Computed values

formula & case & method & bond length from In to the ligand's phosphoryl O [Å] & shortest bond length from In to water [Å] & longest bond length from In to water [Å] \\
\hline
[In(H$_{2}$PO$_{4}$)$_{2}$(H$_{2}$O)$_{4}$]⁺ cation in water & octahedral, singlet, ligand bound by 2 phosphoryl O, protonated at phosphoryl O ×4; ligand, in any protonation state: phosphate & B3LYP-D4/C-PCM with no outer waters & 2.128 & 2.216 & 2.245 \\